* Co3Mo [No. 221], (111) surface plane, film 8.2 angstroms in thickness: r²SCAN (remark: doubtful) work function Φ 4.98 eV
* PbSbAsO6 [No. 149], (11-20) surface plane, film 10.4 angstroms in thickness: r²SCAN electron affinity (EA) 4.65 eV
* chromium triiodide, nanosheet: revPBE IP 5.77 eV
* Fe5Co [Cmmm], (010) surface, 6.0 Å film: r²SCAN calculated band gap 0.00 eV